Compound, Symmetry, System, Functional, Result
SrZn, -, "(001)-oriented slab, thickness ~12 Å, Hg replacing the outermost Zn atoms", DFT-PBEsol, average nearest-neighbor distance ⟨dNN⟩ 2.944 angstrom; geometric thickness (center to center of the outermost atoms) 10.94 angstrom; nearest-neighbour distance from a substitution site to the rest of the slab 2.683 angstrom
1T-TiSe2, -, "Sc atom occupying a Ti lattice site, sublattice concentration 1/9", r2SCAN+rVV10, DOS within ~0.4 eV of EF 0.191 states/eV per atom
K2TiF5, No. 71, -, DFT-r2SCAN, maximum atom-resolved spin moment 0.780 Bohr magnetons; DOS within ~0.2 eV of EF 0.314 states/eV per atom; spin polarization ratio near the Fermi energy 100 %
InGeO3, P-31m, -, DFT-r2SCAN, electron effective mass m* 0.25 m_0